AlNTi2 MAX phase, P = 15 GPa
functional: DFT-PBEsol
volume per atom: 12 Å3/atom